Calculations on a shorted metal-ferroelectric-metal structure of Pca2_1 Hf0.5Zr0.5O2(001) with Ti-terminated TiN(111) as top and bottom electrodes (8 cation planes thick, ordered alloy, rock-salt TiN strained to fit the film, abrupt single-domain model, polarization counted from cubic fluorite, with Hf in place of all the outermost cations at its top interface, at the bottom electrode) with RPBE on r2SCAN+rVV10 geometries (remark: the same calculation in r2SCAN+rVV10 missed its lab check; includes any change in the interface's bonding) yield a change in the electron barrier on polarization switching (pointing away from the electrode minus toward it) of 0.47 eV.
Calculations on zinc blende Al0.67Sc0.33N with Zn on 8.33% of the cation sites and Si on 8.33% of the cation sites (stress-free, one quasi-random Al24Sc16Si4Zn4N48 cell) with r2SCAN+rVV10 yield an effective coordination number of Si of 3.9, a mean bond length of Si of 1.777 Å, an effective coordination number of N of 3.6 and a mean bond length of N of 1.932 Å.
With HSE, we obtain for C on Si's site near the interface of nitrided SiO2 on the polar faces of 4H-SiC (1.1 Å into the 4H-SiC from interface 2, the C face, (000-1), of 4H-SiC against nitrided SiO2, at a site bonded to 2 C + 2 N) (remark: one site in one model; one charge is only metastable; this method missed its lab check) a transition level above valence band of 4H-SiC (-2/-3) of 4.13 eV, a transition level below conduction band of 4H-SiC (-2/-3) of -1.00 eV, a transition level above valence band of amorphous SiO2 (-2/-3) of 6.41 eV and a transition level below conduction band of amorphous SiO2 (-2/-3) of 1.06 eV.
Calculations on gaseous Te(iPr) (name: isopropyltellurium) with binary-encounter-Bethe (BEB) theory on G0W0 levels//ωB97X-D3(BJ) (remark: this method missed its lab check; a structure keeps a stray imaginary mode) yield a peak total electron-impact ionization cross section of 14.8 Å².
With PBE0-D3(BJ) on r2SCAN+rVV10 geometries, we obtain for the reaction Si-O + NH3 → Si-NH2 + H-O of one molecule with one Si-O bond in borosilicate glass (Si30B8O72 model, Si:B = 15:4) (scissile bond 1.62 Å, one site picked for a low-lying TS, Si reaction center bound to 4 O, departing O bound to 1 B and 1 Si at 126° from the scissile bond) (remark: the same calculation in r2SCAN+rVV10 missed its lab check on reaction energies; the glass is a bond-switching model; other bonds change too) a reaction energy (from the free gas and the empty glass, negative if favourable) of 0.33 eV.
Calculations on Ti(CH3)Cl3* on Si-terminated C54-TiSi2(111) with 8.8 preadsorbed CH3* per nm² (supercell area of 1.36 nm²) with rev-vdW-DF2 (remark: the surface itself rearranges; an adsorbed state may be short-lived; it may split as it lands; may include a further rebuilding of the surface) yield a net Bader charge on the adsorbate of -0.17 e, a work function change on adsorption of 0.56 eV and a highest harmonic wavenumber of the adsorbate of 3016 cm-1.
With r2SCAN molecular dynamics, we obtain for the recoil ejection of H from the surface of Si(110) with one H on every top Si atom and 9.6 per nm² of further H added (outward normal impulse on an outermost hydrogen atom bound to 1 surface silicon atom, recoil energy 3.933 eV, one trajectory in a 1.25 nm² simulation cell at 0 K) a magnetic moment within the H's atomic spheres (at 2.07 fs) of 0.00 μB, a magnetic moment within the H's atomic spheres (at 4.78 fs) of 0.00 μB, a magnetic moment within the H's atomic spheres (at 8.86 fs) of 0.32 μB and a magnetic moment within the H's atomic spheres (at 14.74 fs) of 0.36 μB.
With LC-ωPBE-D3(BJ)/SMD//B3LYP-D4, we obtain for the oxidation by aqueous H2SO5 of the Si–Si bond in silicon modeled as a SiHF2–SiH3 cluster (3 additional explicit water molecules, 1 M preassociated etchant, stepwise oxidation) (remark: this method missed its lab check) a Gibbs energy barrier at 25 °C (largest rise from the reactants or any minimum reached first) of 83.5 kJ/mol and a log10 of the Eyring rate per bond in s⁻¹ (25 °C, 1 mol/L of preassociated etchant) of -1.8.
Calculations on the reaction Cu(CH3N(CH3)CH2C(CH3)O)(dmap)* → Cu(dmap)* + CH3N(CH3)CH2C(CH3)O* on Al/Cu-terminated η2-CuAl(001) (axes b < c < a) (dmap: 1-dimethylamino-2-propoxide) with r2SCAN+rVV10//rev-vdW-DF2 (remark: the same calculation in rev-vdW-DF2 missed its lab check; the saddle has no imaginary mode on a rigid slab) yield an activation barrier from the adsorbed reactant of 0.88 eV.
With GGA-PBEsol, we obtain for Se-doped wurtzite Zn0.67Mg0.33O (8.33% anion substitution) (0 GPa, one Zn32Mg16O44Se4 quasirandom supercell, spatially uniform +P to −P switching through P6_3/mmc) (remark: not checked against measurements) a switching barrier of 110.7 meV per formula unit, an energy of the reversed state relative to the start, with the dopants left in place of 7.9 meV per formula unit and a spontaneous polarization (half the charge switched along c) of 78.6 μC/cm².
Calculations on a Zn atom (bonded to 4 O; 2.85 Å from the defect) at an O vacancy holding one H (charge +1; as H on metal; the missing O was bonded to 2 In and 2 Zn; nearest metals In at 1.8 Å, In at 2.1 Å, Zn at 2.4 Å, Zn at 2.7 Å and Zn at 2.9 Å) in amorphous InGaZnO_x (In/Ga/Zn molar ratio 5/1/6) with r²SCAN (remark: not checked against measurements; a learned potential made the glass; includes a lasting rearrangement of the glass; without the cell's charged background, about 0.2 eV higher per unit of positive charge; with the core hole its sign may differ) yield an initial-state Zn 1s binding-energy shift (relative to its element's mean in the defect-free film) of 0.34 eV and an initial-state Zn 1s binding-energy shift (relative to the same atom without the defect) of 0.11 eV.
Calculations on the gas-phase ion-pair formation e⁻ + RhCp(PH3) → Rh(PH3)⁺ + Cp⁻ + e⁻ with CCSD(T)//ωB97X-D3(BJ) (remark: not checked against measurements; a ground state's spin is unsure) yield a thermochemical threshold energy at 0 K of 8.23 eV.
Calculations on the reaction NiCl* + H* → Ni* + HCl* on Ni/Si-terminated NiSi(010) (axes b < a < c) with harmonic transition-state theory on r2SCAN+rVV10//rev-vdW-DF2 (remark: the same calculation in rev-vdW-DF2 missed its lab check on barriers; the surface itself rearranges) yield a log10 of the forward rate constant in s⁻¹ (200 °C, per site at unit coverages) of -4.6, a log10 of the forward rate constant in s⁻¹ (300 °C, per site at unit coverages) of -1.4, a log10 of the forward rate constant in s⁻¹ (400 °C, per site at unit coverages) of 0.9 and a log10 of the backward rate constant in s⁻¹ (300 °C, per site at unit coverages) of 11.3.
Calculations on a lone Co adatom on stepped Ti(0001) at the B step (triangular microfacet) with transition-state theory on RPBE with PBEsol's prefactor (remark: the same calculation in r2SCAN+rVV10 missed its lab check on barriers) yield a rate per path of descending the step by a hop (25 °C) of 4.7e-11 s⁻¹, a rate per path of descending the step by a hop (100 °C) of 1.7e-06 s⁻¹, a rate per path of descending the step by a hop (250 °C) of 0.28 s⁻¹ and a rate per path of descending the step by a hop (400 °C) of 210 s⁻¹.
Calculations on interstitial silicon near the interface of SiO2 on Si3N4 (site 2.4 Å deep on the a-Si3N4 side of interface 1, coordination 2 N + 1 O + 1 Si for q = +2, 2 N + 1 Si for q = -2) with HSE (remark: one site in one model; the defect moves or rebonds away from this site; its depth differs with its charge) yield a net spin moment (charge state -2) of 0.00 μB, a length of the Si atom's shortest bond, to N (charge state -2) of 1.823 Å and an intrinsic atomic orbital (IAO) charge of the Si atom (charge state -2) of 0.34 e.
With rev-vdW-DF2, we obtain for a 5-atom Nb cluster on a free monolayer of MoS2, with one top S in 16 missing (lowest form found, unreacted with the surface) (remark: the same calculation in r2SCAN+rVV10 missed its lab check; each separated part has a vacancy of its own; rests on an intact structure that is metastable against reacting with the surface) a binding energy per atom against isolated adatoms (positive if bound) of -0.40 eV, an energy to detach one atom as an isolated adatom of -0.34 eV and an energy to split into adsorbed clusters of 3 and 2 atoms of 0.20 eV.
Calculations on the elementary step Al(CH3)3* → Al(CH3)2* + CH3* over Mo(321) in the presence of 3.0 preadsorbed (CH3)3CN species per nm² (supercell area of 1.67 nm²) with RPBE//rev-vdW-DF2 (remark: the layer has a lower arrangement that the search missed; the layer rearranges into a higher form than its reference, and a lower one may exist; the search may have missed a lower arrangement of the layer) yield an energy of the transition state relative to the gas-phase reactant of 1.43 eV.
With r2SCAN+rVV10, we obtain for the band of the antisymmetric Si-C stretch of CH3 bonded to Si (mixed with the rock of CH3 bonded to Si; 2 modes per cell) at the reacting site after the step SiMe3(NMe2) → SiMe3* + NMe2* on bare Cu(111) (0.9 nm² cell) (remark: not checked against measurements; the product may have lower forms) an infrared intensity (per cell, field normal to the surface) of 0.1 km/mol.
Calculations on bulk diffusion of Mn in Rh with GGA-PBEsol (remark: the same calculation in r2SCAN missed its lab check) yield a migration barrier of the pair of substitutional Mn and a vacancy on Rh sites of 1.88 eV.
With r²SCAN, we obtain for an O atom (bonded to 2 Ga and 1 Zn; 2.65 Å from the defect) at an O vacancy holding one H (charge +1; as H on metal; the missing O was bonded to 2 In and 1 Zn; nearest metals In at 2.0 Å, Zn at 2.1 Å, In at 2.1 Å, Zn at 2.9 Å and Ga at 3.6 Å) in amorphous InGaZnO_x (In/Ga/Zn molar ratio 2/1/2) (remark: not checked against measurements; a learned potential made the glass; without the cell's charged background, about 0.2 eV higher per unit of positive charge; with the core hole its sign may differ) an initial-state O 1s binding-energy shift (relative to its element's mean in the defect-free film) of 0.58 eV and an initial-state O 1s binding-energy shift (relative to the same atom without the defect) of 0.28 eV.
With HSE, we obtain for vanadium (V, which isn't a vacancy) on C's site in C [Fd-3m] (net spin 0 μB at charge +1 and 1 μB at charge 0) a transition level above valence band (+1/0) of 1.32 eV and a transition level below conduction band (+1/0) of 3.97 eV.
With PBE0-D3(BJ)/SMD//B3LYP-D4 with no outer waters, we obtain for the aqueous conversion of [Ti(C2O4)2(OH)(H2O)]⁻ (distorted octahedral, singlet, ligand bound by 4 carboxyl O) to [Ti(C2HO4)(C2O4)(OH)2]⁻ (octahedral, singlet, ligand bound by 4 carboxyl O, protonated at carboxyl O) (balanced by liquid water; ligand, in any protonation state: oxalate) (remark: not checked against measurements) a standard Gibbs energy change at 25 °C of 15.8 kJ/mol.
With HSE, we obtain for a complex of a Ge substitutional on Si and a B substitutional on Si in 4H-SiC [P6_3mc] (4H polytype, charge 0, spin 1/2, on the hexagonal site of Si and the hexagonal site of Si, about C1 symmetry, nucleus: Ge with 4 C at 1.96 to 1.98 Å, part of the defect, 3.66 Å from the atom with the most spin) a quadrupole coupling eQVzz/h of ⁷³Ge of -4.85 MHz, a field-gradient asymmetry η of 0.22 and a net spin on the atom (in its Voronoi cell) of 0.000 electrons.
Calculations on the band of the umbrella of SiH3 bonded to O (mixed with the antisymmetric deformation of SiH3 bonded to O; one mode per cell) at the reacting site before the step O-H* + O-SiH3* → (O)2SiH2* + H2 (earlier: SiH3(NiPr2) binds at O-H and loses NiPr2 as HNiPr2) on a-InGaZnO4 surface at a coverage of 6.9 OH/nm² (1.2 nm² surface cell) with GGA-PBEsol (remark: not checked against measurements; one small patch, and a learned potential made the glass; rough, from few k-points) yield an infrared intensity (per cell, summed over both in-plane directions) of 89 km/mol.